[r²SCAN] rutile-type ZnF2: density = 4.96 g/cm³, energy above competing phases = -2559 meV/atom, cohesive energy = 3.67 eV/atom; vs lab value: density 4.84 g/cm³ (tetragonal), cohesive energy 244.8 kcal/mol
[r2SCAN+U+rVV10] MnTaF8 (Cmmm): density = 5.26 g/cm³, energy above competing phases = 46 meV/atom
[r²SCAN] Mg2CdBi2 (P3m1): volume = 28.2 Å³ per atom
[r2SCAN+rVV10] CsI (Fm-3m): magnetic moment = 0.00 μB per atom